First-principles data

The reaction Mo(MeCp)(CO)2(NO) → O* + C8H7MoNO2* (Mo(MeCp)(CO)2(NO) = dicarbonyl(methylcyclopentadienyl)(nitrosyl)molybdenum) at a full inhibitor layer of acetic acid (bound by AcOH → C2H3O2* + ½ H2; 7.4 per nm²), less one molecule per cell, on bare W(110) surface (A = 1.48 nm², P = 10 Pa) was studied in transition-state theory on rev-vdW-DF2//r²SCAN+rVV10 (remark: not checked against measurements; a product has no bond to the surface, and might desorb; its electronic state is in doubt; with estimated vibrations), where its log10 k_r (reverse reaction, k_r in s⁻¹) at 250 °C equals -12.2.
Within DFT-r2SCAN, an O atom (bonded to 4 In at 2.13 to 2.30 Å) in a-In₂O₃ (defect-free quenched configuration #2) (remark: such values missed their lab check; a learned potential made the glass) is found to have an electric quadrupole coupling constant C_Q of the O-17 nucleus of 2.30 MHz and an electric-field-gradient (EFG) asymmetry η of 0.73.
Within r²SCAN on HSE06 geometries, a titanium–oxygen divacancy (V(Ti)–V(O)) in anatase titanium dioxide (I4₁/amd, #141) (charge -1, spin 1/2, about Cs symmetry, nucleus: O with 3 Ti at 1.94 to 1.98 Å, 2.65 Å from the atom with the most spin, mean of 2 alike) (remark: this charge is never the stable one) is found to have an e²qQ/h for ¹⁷O of -1.02 MHz and a spin-up minus spin-down electron count in the atom's Voronoi cell of 0.050 electrons.
A P dopant on an O site (P(O)) in α-aluminum oxide (net spin moment: 0 μB for charge +1, 1 μB for charge 0) was studied in DD-r²SCAN (remark: a lower electronic state was found; one vibration describes it poorly; such barriers missed their lab check, and real ones can be far lower), where its classical e⁻ capture barrier (CCD curve crossing, q_initial = +1) equals 1.02 eV and its non-radiative electron-capture barrier by Marcus theory, starting from charge state +1 equals 0.69 eV.
the reaction Rh(EtCp)(chd)(g) + 69/2 H2O2(g) → Rh(s) + 13 CO2(g) + 43 H2O(g) (chd: 1,3-cyclohexadiene) was studied in ωB97M-V with measured sublimation enthalpies (remark: this method missed its lab check), where its enthalpy change of the reaction at 298 K equals -112.93 eV.
Within rev-vdW-DF2 on r²SCAN+rVV10 geometries, one Ne atom in amorphous SiOCN with 11% H (modelled as Si40O40N18C10H14) (at one cell's lowest site, centred 2.57 Å from the nearest atom of the undisturbed glass, closest contact Ne to H 2.57 Å) (remark: not checked against measurements; the glass is a bond-switching model) is found to have an insertion energy (from the gas phase, negative when bound) of -0.11 eV.
Within PBE0-D3(BJ)/SMD//B3LYP-D4 with no outer waters and a literature proton hydration energy, the aqueous equilibrium [Sb(C2H4NO2)(OH)2(H2O)] ⇌ [Sb(C2H4NO2)(OH)3]⁻ + H⁺ (ligand, in any protonation state: glycinate) (remark: the same calculation in ωB97M-V/SMD missed its lab check; the method's mean absolute error on like measurements is 4.1 log units) is found to have a pK_a at 25 °C of 10.3.
The reaction Al(CH3)3(g) + H* → Al(CH3)2* + CH4(g) (exchange with a surface group; the two bonds swap partners) at a surface C atom on 4H-SiC(000-1) covered by adsorbed hydrogen (slab area 0.98 nm² per cell) was studied in transition-state theory on HSE06-D3(BJ)//r²SCAN+rVV10 (remark: not checked against measurements), where its log10 of the reaction rate per free site (s⁻¹) from the gas phase at 1 Torr and 1100 °C equals -3.4, its log10 of the reaction rate per free site (s⁻¹) from the gas phase at 1 Torr and 1350 °C equals -2.8, its log10 of the reaction rate per free site (s⁻¹) from the gas phase at 1 Torr and 1600 °C equals -2.4, its log10 surface reaction rate constant (s⁻¹, from the adsorbed state, 1100 °C) equals 5.9, its log10 surface reaction rate constant (s⁻¹, from the adsorbed state, 1350 °C) equals 6.6 and its log10 surface reaction rate constant (s⁻¹, from the adsorbed state, 1600 °C) equals 7.2.
The etch step (*O)2SiF2 + COF2(g) → (*O)SiF3 + *OCOF (COF2 breaking the Si-O back bond) on non-crystalline SiO₂ bearing 4.1 fluorine atoms per nm² (site: Si, initial bonds: F 1.56 Å, F 1.58 Å, O 1.60 Å, O 1.61 Å, bond broken: 1.61 Å, cell area: 1.45 nm²) was studied in HSE06-D3(BJ)//r²SCAN+rVV10 with a ωB97M-V cluster correction (remark: r2SCAN+rVV10 missed its lab check on barriers; one patch of a glass that a learned potential made; one site of one small amorphous model; the surface is metastable, as it has a lower form), where its ΔE‡ relative to the adsorbed reactants equals 1.92 eV, its E(TS) − E(separated reactants) equals 1.62 eV, its energy barrier for the reverse reaction equals 1.74 eV and its overall E_a (max. rise from any state to a later state) equals 1.92 eV.
Within DFT (LDA), AlN (wurtzite), Ge content 12.5% of cation sites, compensating cation vacancies 4.17% of cation sites (zero stress, single Al₄₀Ge₆N₄₈ SQS, homogeneous polarization switching via the nonpolar h-BN-like phase) (remark: not checked against measurements) is found to have a polarization switching barrier of 191.6 meV per formula unit, a total energy change on polarization reversal with the dopant configuration frozen of 9.0 meV per formula unit and a switched charge density along c divided by two (P_s) of 135.9 μC/cm².
interstitial boron within the layer of free-standing single-layer 2H-WSe₂ was studied in dielectric-dependent range-separated hybrid r²SCAN (remark: the same atoms are lower as another defect; such values missed their lab check), where its (+1/0) charge transition level above the VBM equals 0.95 eV, its (+1/0) charge transition level below the CBM equals 1.62 eV, its defect level ε(+1/0) with respect to the vacuum level equals -4.81 eV, its (0/-1) charge transition level above the VBM equals 1.57 eV, its (0/-1) charge transition level below the CBM equals 1.01 eV and its defect level ε(0/-1) with respect to the vacuum level equals -4.20 eV.
Within ωB97M-V without VV10//ωB97X-D3(BJ), gaseous ZnMe(CH2SiMe3) (name: methyl(trimethylsilylmethyl)zinc) (remark: not checked against measurements) is found to have a mean static electronic polarisability of 17.1 Å³.
H₂O* + O* → 2 OH* on the Ni(111) surface was studied in RPBE//rev-vdW-DF2 (remark: a lower minimum lies just before the saddle), where its ΔE‡ from the separately adsorbed reactants equals 0.45 eV.
the reaction SiH* → H* + Si* on Mo(110) precovered with 10.7 O per nm² (1.12 nm² cell) was studied in rev-vdW-DF2 (remark: the layer has a lower arrangement that the search missed; the barrier may be far too high, as the path may not begin at the reactant's lowest pose; the layer rearranges into a higher form than its reference, and a lower one may exist; the saddle is mainly another motion than the bond's breaking), where its r(Si···H) of the scissile bond in the transition structure equals 1.73 Å, its ν‡ (magnitude of the imaginary frequency, fixed slab) equals 213 cm⁻¹, its net QTAIM charge on the adsorbate in the transition state equals -0.26 e and its E_ZPE(TS) − E_ZPE(IS) equals -0.06 eV.
Within LAK on r²SCAN geometries, an In atom (neighbours O at 2.08, 2.11, 2.17, 2.21, 2.28 and 2.47 Å; nearest metal Zn at 3.15 Å; 5.01 Å from the defect) at an O vacancy (charge +1; the missing O was bonded to 3 Ga; nearest metals Ga at 1.7 Å, Ga at 2.0 Å, Ga at 2.1 Å, Ga at 2.8 Å and Ga at 3.4 Å) in amorphous In-Ga-Zn oxide (In:Ga:Zn = 1:4:1) (remark: a learned potential made the glass; this form is never the stable one in HSE06) is found to have a s-orbital spin population in the atom's PAW sphere of 0.006 electrons, a spin-up minus spin-down p occupancy of the atom's PAW sphere of 0.002 electrons and an on-site d spin population (PAW sphere) of 0.001 electrons.
RuCpEt(CO)2 adsorbed on β-Si3N4(0001) with 6.0 NH2 and 6.0 NH per nm² (coverage 0.67 per nm², intact) was studied in rev-vdW-DF2//r²SCAN+rVV10 (remark: not checked against measurements), where its E_slab+ads − E_slab − E_ads,free equals -0.54 eV.